Simulation summary

Ga for Si in plane 4 (site 1, with 4 Si as neighbours) at a contact of amorphous Ti0.33Si0.67 on Si, sample 1 by DFT (r2SCAN) -> extra volume due to the impurity atom -0.508 Å^3, energy retained once the dopant has been removed 0.00052 eV, absolute value of the volume change that persists after the dopant is removed 0.25 Å^3